| formula | case | functional | remark | highest harmonic wavenumber of the defect's atoms, with the host held [cm-1] | Bader charge of that N [e] |
|---|---|---|---|---|---|
| N on O's site in amorphous InGaZnO4 | charge -1, as a nitride ion, with N bonded to Ga at 1.88 Å, Zn at 2.02 Å, Zn at 2.03 Å, In at 2.13 Å | DFT (r2SCAN) | a learned potential made the glass | 652 | -1.57 |